We ran GGA-PBEsol on monoclinic Zn$_{2}$Ge$_{2}$PAs$_{3}$ [C2, #5] and found that its transverse speed of sound in a polycrystal is 2.895 km/s and its elastic Debye temperature is 343.4 K.
When orthorhombic YRhAuIn [Pmmm, #47] is calculated with MACE-MPA-0 (machine-learned potential) (remark: doubtful: it relaxed to a cell whose proportions differ from the given one's by over 8%; without LO-TO splitting), the highest zone-center phonon frequency is 168 cm⁻¹.
We ran r²SCAN+D3(BJ) on hexagonal VSSe [P6$_{3}$mc, #186] and found that its density is 4.712 g/cm³, its mean distance to the nearest neighbour is 2.395 Å, its lattice constant a is 3.321 Å, its lattice constant c is 11.95 Å and its mean distance from the V site to its 6 nearest neighbours is 2.421 Å.
We ran HSE06 on wurtzite zinc(II) selenide [P6$_{3}$mc, #186] (-4.5% biaxial strain in (10$\bar{1}$0), no Poisson relaxation) and found that its theoretical band gap is 2.84 eV. When unstrained ZnSe (wurtzite, P63mc) is measured, the band gap is 2.8 eV (300 K, direct).